crystal	space group	case	functional	result
In2PAs(110) surface	I-42d	12.9-Å-thick slab	DFT (PBE)	surface energy 0.52 J/m²
HfZrTi2O8	Pm	-	DFT (PBEsol)	density 3.721 g/cm³; mean distance to the nearest neighbour 1.892 Å; lattice constant a 6.125 Å; lattice constant b 3.851 Å; lattice constant c 9.337 Å; β of the conventional cell 90.02 °